DFT results

[LAK on r2SCAN geometries] amorphous InGaZnO4 of low density (5.53 g/cm³), O atom (bonded to 2 In, 1 Ga and 1 Zn at 1.89 to 2.26 Å), defect-free, quenched sample 8 (remark: such values missed their lab check; a learned potential made the glass; the sign means little, as η is near 1): quadrupole coupling C_Q of ¹⁷O = 2.79 MHz
[r2SCAN with semicore states] amorphous indium gallium zinc oxide with an atomic ratio of In:Ga:Zn = 1:3:6, O atom (bonded to 1 Ga and 3 Zn at 1.90 to 2.04 Å), defect-free, quenched sample 3 (remark: such values missed their lab check; a learned potential made the glass): quadrupole coupling C_Q of ¹⁷O = -2.25 MHz
[LAK on r2SCAN geometries] amorphous In-Ga-Zn oxide (In:Ga:Zn = 1:2:1), O atom (neighbours Ga at 1.87 Å (which has 4 O), In at 2.05 Å (4 O), In at 2.22 Å (6 O); 2.31 Å from the defect) at an O vacancy holding one H (charge +1; as H on metal; the missing O was bonded to 3 In and 1 Ga; nearest metals In at 1.9 Å, In at 2.5 Å, In at 2.6 Å, Ga at 2.7 Å and Zn at 3.0 Å) (remark: such values missed their lab check; a learned potential made the glass; includes a lasting rearrangement of the glass): quadrupole coupling C_Q of ¹⁷O = 6.21 MHz, field-gradient asymmetry η = 0.25
[r2SCAN with semicore states] amorphous In-Zn-O with In:Zn = 1:3, O atom (bonded to 1 In and 2 Zn at 1.89 to 2.10 Å), defect-free, quenched sample 2 (remark: such values missed their lab check; a learned potential made the glass): quadrupole coupling C_Q of ¹⁷O = 4.86 MHz
[DFT (r2SCAN)] amorphous Ga-Zn-O with Ga:Zn = 1:2, O atom (bonded to 2 Ga and 1 Zn; 3.35 Å from the defect) at interstitial H (charge +1; as a hydroxyl; nearest metals Ga at 2.4 Å, Zn at 2.5 Å, Zn at 2.6 Å, Ga at 2.8 Å and Zn at 3.1 Å) (remark: such values missed their lab check; a learned potential made the glass): quadrupole coupling C_Q of ¹⁷O = 3.82 MHz, field-gradient asymmetry η = 0.79
[HSE06 on r2SCAN geometries] amorphous indium gallium zinc oxide with an atomic ratio of In:Ga:Zn = 1:1:4, O atom (bonded to 1 Ga and 3 Zn at 1.85 to 2.10 Å) (the higher in coupling of 2 such), defect-free, quenched sample 1 (remark: such values missed their lab check; a learned potential made the glass): quadrupole coupling C_Q of ¹⁷O = 2.42 MHz
[LAK on r2SCAN geometries] amorphous indium gallium zinc oxide with an atomic ratio of In:Ga:Zn = 2:1:1, O atom (neighbours Ga at 2.03 Å (which has 5 O), In at 2.03 Å (4 O), In at 2.27 Å (5 O), In at 2.28 Å (5 O); 2.56 Å from the defect) at an O vacancy holding one H (charge +1; as H on metal; the missing O was bonded to 4 In; nearest metals In at 2.0 Å, In at 2.3 Å, In at 2.5 Å, In at 2.7 Å and In at 3.6 Å) (remark: such values missed their lab check; a learned potential made the glass): quadrupole coupling C_Q of ¹⁷O = -2.01 MHz, field-gradient asymmetry η = 0.44
[r2SCAN with semicore states] amorphous indium gallium zinc oxide with an atomic ratio of In:Ga:Zn = 5:1:3, O atom (bonded to 2 In and 2 Zn at 1.93 to 2.51 Å), defect-free, quenched sample 2 (remark: such values missed their lab check; a learned potential made the glass): quadrupole coupling C_Q of ¹⁷O = 2.65 MHz
[LAK on r2SCAN geometries] amorphous Ga2O3, O atom (bonded to 3 Ga; 3.63 Å from the defect) at an O vacancy (charge +2; the missing O was bonded to 3 Ga; nearest metals Ga at 2.2 Å, Ga at 2.4 Å, Ga at 2.7 Å, Ga at 3.4 Å and Ga at 3.5 Å) (remark: such values missed their lab check; a learned potential made the glass): quadrupole coupling C_Q of ¹⁷O = 4.98 MHz
[HSE06 on r2SCAN geometries] amorphous indium gallium zinc oxide with an atomic ratio of In:Ga:Zn = 1:1:2, O atom (bonded to 2 In and 1 Zn; 3.98 Å from the defect) at interstitial H (charge -1; as H on metal; nearest metals Zn at 1.8 Å, In at 1.9 Å, Zn at 2.9 Å, Ga at 3.0 Å and Zn at 3.2 Å) (remark: such values missed their lab check; a learned potential made the glass; usually not the lowest form at this charge): quadrupole coupling C_Q of ¹⁷O = 4.16 MHz
[DFT (r2SCAN)] amorphous Ga-Zn-O with Ga:Zn = 2:1, O atom (bonded to 3 Ga at 1.84 to 1.93 Å), defect-free, quenched sample 2 (remark: such values missed their lab check; a learned potential made the glass): quadrupole coupling C_Q of ¹⁷O = 5.38 MHz, field-gradient asymmetry η = 0.51
[r2SCAN with semicore states] amorphous In-Ga oxide (In:Ga = 1:1), O atom (bonded to 4 In at 2.12 to 2.42 Å), defect-free, quenched sample 4 (remark: such values missed their lab check; a learned potential made the glass): quadrupole coupling C_Q of ¹⁷O = 1.80 MHz
[DFT (r2SCAN)] amorphous In-Ga-O with In:Ga = 3:1, O atom (bonded to 3 In; 3.48 Å from the defect) at an O vacancy (charge 0; the missing O was bonded to 2 In and 1 Ga; nearest metals Ga at 1.6 Å, In at 2.2 Å, In at 2.6 Å, Ga at 3.0 Å and In at 3.6 Å) (remark: such values missed their lab check; a learned potential made the glass): quadrupole coupling C_Q of ¹⁷O = 5.45 MHz, field-gradient asymmetry η = 0.56
[DFT (r2SCAN)] amorphous indium gallium zinc oxide with an atomic ratio of In:Ga:Zn = 2:1:2, O atom (bonded to 3 In and 1 Zn; 3.04 Å from the defect) at interstitial H (charge -1; as a hydroxyl; nearest metals In at 2.6 Å, Zn at 2.7 Å, In at 2.7 Å, In at 2.7 Å and In at 2.8 Å) (remark: such values missed their lab check; a learned potential made the glass; it may ionize in a larger cell; metals trap two of the electrons, and in HSE06 such forms are almost never as stable as charge +1; includes a lasting rearrangement of the glass): quadrupole coupling C_Q of ¹⁷O = 0.74 MHz, field-gradient asymmetry η = 0.36
[DFT (r2SCAN)] amorphous In-Zn-O with In:Zn = 5:1, O atom (bonded to 2 In and 1 Zn; 2.72 Å from the defect) at interstitial H (charge -1; as H on metal; nearest metals Zn at 1.6 Å, In at 1.9 Å, In at 2.9 Å, Zn at 3.1 Å and In at 3.5 Å) (remark: such values missed their lab check; a learned potential made the glass; usually not the lowest form at this charge): quadrupole coupling C_Q of ¹⁷O = 5.23 MHz, field-gradient asymmetry η = 0.85
[DFT (r2SCAN)] amorphous indium gallium zinc oxide with an atomic ratio of In:Ga:Zn = 5:1:6, O atom (bonded to 2 In and 2 Zn; 2.40 Å from the defect) at an O vacancy holding two H (charge 0; as two H on metals; the missing O was bonded to 1 In, 1 Ga and 1 Zn; nearest metals Zn at 1.9 Å, Ga at 1.9 Å, In at 2.3 Å, Zn at 3.4 Å and Zn at 3.5 Å) (remark: such values missed their lab check; a learned potential made the glass): quadrupole coupling C_Q of ¹⁷O = 3.95 MHz, field-gradient asymmetry η = 0.19
[LAK on r2SCAN geometries] amorphous indium gallium zinc oxide with an atomic ratio of In:Ga:Zn = 2:3:1, O atom (bonded to 1 In, 2 Ga and 1 Zn; to 1 In and 2 Ga without the defect; 3.86 Å from the defect) at interstitial H (charge -1; as H on metal; nearest metals Zn at 1.6 Å, Ga at 1.9 Å, Zn at 2.3 Å, Ga at 2.8 Å and Ga at 3.0 Å) (remark: such values missed their lab check; a learned potential made the glass; usually not the lowest form at this charge; the sign means little, as η is near 1): quadrupole coupling C_Q of ¹⁷O = -2.24 MHz
[LAK on r2SCAN geometries] amorphous In-Zn oxide (In:Zn = 1:5), O atom (neighbours Zn at 1.97 Å (which has 4 O), Zn at 2.03 Å (5 O), In at 2.21 Å (6 O), In at 2.22 Å (6 O); 3.74 Å from the defect) at an O vacancy (charge +2; the missing O was bonded to 3 In; nearest metals In at 2.1 Å, In at 2.3 Å, In at 2.9 Å, Zn at 2.9 Å and Zn at 3.1 Å) (remark: such values missed their lab check; a learned potential made the glass; includes a lasting rearrangement of the glass): quadrupole coupling C_Q of ¹⁷O = -2.52 MHz, field-gradient asymmetry η = 0.40
[HSE06 on r2SCAN geometries] amorphous indium gallium zinc oxide with an atomic ratio of In:Ga:Zn = 1:3:2, O atom (bonded to 1 Ga and 2 Zn at 1.82 to 2.07 Å), defect-free, quenched sample 4 (remark: such values missed their lab check; a learned potential made the glass): quadrupole coupling C_Q of ¹⁷O = -2.90 MHz
[HSE06 on r2SCAN geometries] amorphous In2O3, O atom (bonded to 3 In at 2.03 to 2.13 Å) (the 3rd highest in coupling of 3 such), defect-free, quenched sample 4 (remark: such values missed their lab check; a learned potential made the glass): quadrupole coupling C_Q of ¹⁷O = 3.92 MHz
[HSE06 on r2SCAN geometries] amorphous In-Ga-Zn oxide (In:Ga:Zn = 4:1:1), O atom (bonded to 4 In; 3.27 Å from the defect) at an O vacancy holding one H (charge +1; as H on metal; the missing O was bonded to 2 In and 1 Ga; nearest metals In at 2.0 Å, In at 2.2 Å, Ga at 2.9 Å, In at 3.3 Å and In at 3.9 Å) (remark: such values missed their lab check; a learned potential made the glass; includes a lasting rearrangement of the glass): quadrupole coupling C_Q of ¹⁷O = 2.77 MHz
[LAK on r2SCAN geometries] amorphous indium gallium zinc oxide with an atomic ratio of In:Ga:Zn = 3:2:1, O atom (bonded to 4 In; 3.91 Å from the defect) at an O vacancy (charge 0; the missing O was bonded to 2 In and 2 Ga; nearest metals In at 2.1 Å, In at 2.1 Å, Ga at 2.1 Å, Ga at 2.4 Å and In at 3.5 Å) (remark: such values missed their lab check; a learned potential made the glass): quadrupole coupling C_Q of ¹⁷O = 1.88 MHz
[LAK on r2SCAN geometries] amorphous indium gallium zinc oxide with an atomic ratio of In:Ga:Zn = 3:1:1, O atom (bonded to 3 In and 1 Zn; 2.86 Å from the defect) at an O vacancy holding two H (charge +2; as one H on metal and a hydroxyl; the missing O was bonded to 3 In and 1 Ga; nearest metals Ga at 1.7 Å, In at 2.3 Å, In at 2.6 Å, In at 2.9 Å and In at 3.3 Å) (remark: such values missed their lab check; a learned potential made the glass; the sign means little, as η is near 1): quadrupole coupling C_Q of ¹⁷O = -3.32 MHz
[LAK on r2SCAN geometries] amorphous In-Zn-O with In:Zn = 1:1, O atom (bonded to 3 In and 1 Zn; 3.49 Å from the defect) (the lower in coupling of 2 such) at an O vacancy (charge 0; the missing O was bonded to 1 In and 3 Zn; nearest metals Zn at 1.5 Å, Zn at 1.7 Å, Zn at 1.7 Å, Zn at 2.7 Å and In at 3.0 Å) (remark: such values missed their lab check; a learned potential made the glass; it may ionize in a larger cell; includes a lasting rearrangement of the glass): quadrupole coupling C_Q of ¹⁷O = -1.95 MHz
[HSE06 on r2SCAN geometries] amorphous In-Zn-O with In:Zn = 1:2, O atom (bonded to 2 In and 2 Zn at 1.95 to 2.23 Å), defect-free, quenched sample 2 (remark: such values missed their lab check; a learned potential made the glass): quadrupole coupling C_Q of ¹⁷O = 2.73 MHz
[HSE06 on r2SCAN geometries] amorphous In-Ga-O with In:Ga = 2:1, O atom (bonded to 2 In and 2 Ga at 1.84 to 2.59 Å), defect-free, quenched sample 2 (remark: such values missed their lab check; a learned potential made the glass): quadrupole coupling C_Q of ¹⁷O = 4.14 MHz
[HSE06 on r2SCAN geometries] amorphous In-Ga-Zn oxide (In:Ga:Zn = 2:2:1), O atom (bonded to 2 In and 1 Ga; to 2 In, 1 Ga and 1 Zn without the defect; 3.74 Å from the defect) at interstitial H (charge +1; as a hydroxyl; nearest metals Ga at 2.3 Å, Ga at 2.4 Å, Ga at 2.6 Å, Zn at 2.7 Å and In at 2.7 Å) (remark: such values missed their lab check; a learned potential made the glass; the sign means little, as η is near 1): quadrupole coupling C_Q of ¹⁷O = -4.54 MHz
[LAK on r2SCAN geometries] amorphous indium gallium zinc oxide with an atomic ratio of In:Ga:Zn = 1:4:1, O atom (bonded to 1 In and 2 Ga at 1.83 to 2.16 Å) (the higher in coupling of 2 such), defect-free, quenched sample 1 (remark: such values missed their lab check; a learned potential made the glass): quadrupole coupling C_Q of ¹⁷O = 5.08 MHz
[HSE06 on r2SCAN geometries] amorphous indium gallium zinc oxide with an atomic ratio of In:Ga:Zn = 10:1:1, O atom (bonded to 4 In; 2.79 Å from the defect) at interstitial H (charge -1; as H on metal; nearest metals In at 1.9 Å, In at 2.2 Å, In at 2.6 Å, In at 3.2 Å and In at 3.3 Å) (remark: such values missed their lab check; a learned potential made the glass; usually not the lowest form at this charge): quadrupole coupling C_Q of ¹⁷O = 2.38 MHz
[LAK on r2SCAN geometries] amorphous In-Ga-Zn oxide (In:Ga:Zn = 4:2:3), O atom (bonded to 3 In; 2.91 Å from the defect) at interstitial H (charge -1; as H on metal; nearest metals Zn at 1.8 Å, In at 1.9 Å, Zn at 3.0 Å, Zn at 3.1 Å and In at 3.2 Å) (remark: such values missed their lab check; a learned potential made the glass; usually not the lowest form at this charge): quadrupole coupling C_Q of ¹⁷O = 3.52 MHz